DFT results

r2SCAN+rVV10 with HSE06 band edges predicts that a chlorine-site vacancy (VCl) in MgN2H6Cl2 (space group #12) (remark: The perfect crystal gains by a distortion that a defect or a carrier set off in another calculation, so it is probably unstable at 0 K, and these numbers are for the undistorted form) has a unpaired electrons (charge +1) of 0.00, a unpaired electrons (charge 0) of 1 and a unpaired electrons (charge -1) of 0.00. r2SCAN with HSE06 band edges predicts that Cu on Be's site in zinc-blende BeSe (space group F-43m) (remark: further charges may be stable) has a unpaired electrons (charge 0) of 1 and a unpaired electrons (charge -1) of 0.00. r2SCAN with HSE06 band edges predicts that substitutional aluminum on the tin site (AlSn) in wurtz-stannite SnCdLi2S4 has a unpaired electrons (charge +1) of 0.00, a unpaired electrons (charge 0) of 1 and a unpaired electrons (charge -1) of 0.00. r2SCAN with HSE06 band edges gives substitutional lithium on the calcium site (LiCa) in Ga2CaO4 (space group #33) (4a site at (0.18, 0.49, 0.05)) a unpaired electrons (charge +3) of 0.00, a unpaired electrons (charge 0) of 1 and a unpaired electrons (charge -1) of 0.00. r2SCAN+rVV10 with HSE06 band edges predicts that substitutional fluorine on the oxygen site (FO) in C16H12K2O6 (space group #14) (4e Wyckoff site, (x, y, z) = (0.08, 0.66, 0.32)) has a unpaired electrons (charge +1) of 0.00, a unpaired electrons (charge 0) of 1 and a unpaired electrons (charge -1) of 0.00. r2SCAN with HSE06 band edges predicts that substitutional phosphorus on the nitrogen site (PN) in CsN2H5 (space group #62) (4c site (0.14, 0.25, 0.38)) has a unpaired electrons (charge +1) of 1 and a unpaired electrons (charge 0) of 0.00. r2SCAN+rVV10 with HSE06 band edges gives Ga on In's site in InGaS3 (space group Cmc21) a unpaired electrons (charge +2) of 0.00, a unpaired electrons (charge +1) of 1 and a unpaired electrons (charge 0) of 0.00. r2SCAN with HSE06 band edges gives substitutional scandium on the hafnium site (ScHf) in Hf2Al2Ca2O9 (space group #60) a unpaired electrons (charge +2) of 1, a unpaired electrons (charge +1) of 0.00, a unpaired electrons (charge 0) of 1 and a unpaired electrons (charge -1) of 0.00. r2SCAN with HSE06 band edges gives substitutional sulfur on the nitrogen site (SN) in TaSr2N3 (space group #15) (frac. coords [0.17, 0.34, 0.37], Wyckoff symbol 8f) a unpaired electrons (charge +1) of 0.00, a unpaired electrons (charge 0) of 1 and a unpaired electrons (charge -2) of 1. r2SCAN with HSE06 band edges gives substitutional zirconium on the yttrium site (ZrY) in ScY3O6 (space group #148) (remark: further charges may be stable) a unpaired electrons (charge +1) of 0.00 and a unpaired electrons (charge 0) of 1. r2SCAN+rVV10 with HSE06 band edges predicts that Se vacancy in chalcopyrite AgGaSe2 (space group I-42d) has a unpaired electrons (charge +2) of 0.00, a unpaired electrons (charge 0) of 0.00 and a unpaired electrons (charge -1) of 1. r2SCAN with HSE06 band edges predicts that substitutional aluminum on the zinc site (AlZn) in Zn4P6N12S (space group #217) has a unpaired electrons (charge +1) of 0.00, a unpaired electrons (charge 0) of 1 and a unpaired electrons (charge -1) of 0.00.